compound; symmetry; case; functional; remark; result
W2N3; Cm; -; vdW-DF-cx; doubtful: the average over energy may be far from the value at the Fermi level itself, and can even change the other way; N(E) within ~0.4 eV of E_F 0.111 states/eV per atom
AuIn₂; Fm3̄m; substitutional Ni on the In site, 1 in every 16 substituted; vdW-DF-C09; doubtful: it includes the strain energy of another functional's geometry; ΔE_sub 1.73 eV